[r²SCAN] Cu substituting for Ti at the Σ3 (112)[1-10] symmetric tilt grain boundary in rock-salt TiN, one solute atom per 0.88 nm² (remark: not checked against measurements): impurity segregation energy at the most favourable site with respect to a substitutional lattice site in bulk TiN (negative = exothermic) = -0.89 eV